* Yb₂BiTe (R3̄m): PBEsol isotropic shear modulus μ (Hill approximation) 21.55 GPa, Hill Young's modulus E_H 55.54 GPa, elastic tensor component C11 68.71 GPa, elastic tensor component C12 26.95 GPa, elastic tensor component C13 34.54 GPa, elastic tensor component C33 64.15 GPa
* SrZn₂SiAs (I4mm): PET-OMAD-S (machine-learned potential) isotropic shear modulus μ (Hill approximation) 21.80 GPa, Hill Young's modulus E_H 58.39 GPa, elastic tensor component C11 116.4 GPa, elastic tensor component C12 25.94 GPa, elastic tensor component C13 41.82 GPa, elastic tensor component C33 94.00 GPa
* Ga7Sb5As2 (R3m): r²SCAN (remark: without LO-TO splitting) maximum zone-center phonon frequency (no LO-TO splitting) 255 1/cm
* chalcopyrite copper indium sulfide (I4̄2d), -1.5% biaxial strain in the (001) plane: r²SCAN theoretical bandgap energy 0.37 eV [experimental value: unstrained CuInS2 (chalcopyrite, I-42d): band gap = 1.53 eV (300 K)]
* GaIn₄N₅ (Imm2): PET-OMat-S+D3(BJ) (machine-learned potential) isotropic shear modulus μ (Hill approximation) 62.62 GPa, Hill Young's modulus E_H 162.4 GPa, Hill-averaged Poisson ratio 0.297, empirically estimated Vickers hardness 9.456 GPa, polycrystalline longitudinal sound velocity 5.683 km/s, aggregate shear-wave velocity V_S 3.056 km/s
* F (Cmce), at 1 GPa: HSE06+D3 (remark: doubtful: two programs disagree under rVV10) cell length a 4.970 Å, cell length b 3.385 Å, volume change -10.75 %
* Ga4Te3Se3 (P1), at 8 GPa: HISS theoretical direct gap E_g,dir 2.100 eV
* Ni₇Al (I4/mmm), +1.5% biaxial strain in the (100) plane: r²SCAN density of states within about 0.2 eV of the Fermi energy 0.946 states/eV per atom, spin polarisation near the Fermi level -58.80 %, maximum spin magnetic moment on a single atom 0.758 μ_B, strain energy 3.439 meV atom⁻¹, mean in-plane stress σ_∥ (positive = tensile) 3.324 GPa